First-principles data

## triclinic Ni2PdPtSi4 (space group P1)
HSE06 results
calculated band gap: 0.00 eV

## Ti3MoSi2 (space group Fmm2)
PBEsol results
density of states within about 0.2 eV of the Fermi level: 0.762 states/eV per atom